monoclinic MgCdSSe [Cm, no. 8], neutral missing Se atom (VSe) (next to 3 Cd and 1 Mg), calculated in a cell of 36 atoms by LAK -> theoretical widest gap near the Fermi level 2.307 eV, theoretical gap between filled and empty levels 2.307 eV
NaSr2RuO6 [P21/c], neutral Ru vacancy, 40-atom cell by r2SCAN -> theoretical widest gap near the Fermi level 0.232 eV, theoretical gap between filled and empty levels 0.000 eV